DFT results

Compound  System  Method  Remark  Co 2p3/2 relative binding energy (substrate line set to zero) [eV]  Co 2p3/2 initial-state shift vs. the substrate line [eV]  Final-state component of the Co 2p3/2 CLS (referenced to the substrate line) [eV]
bare (0001)-oriented cobalt surface  surface Co atom (bonded to 9 Co, and to Ru of the adsorbate; 0.1 Å above the adsorbate-free surface's top heavy atom; one of 2 alike) beside intact adsorbed (benzene)(1,3-cyclohexadiene)ruthenium, at a coverage of 1.19/nm²  r2SCAN ΔSCF on r2SCAN+rVV10 geometries  its lab check passed, but had no case like this; partly dissociated, with a bond stretched by over 18%; about the mean of a spin-split line  -0.08  -0.07  -0.01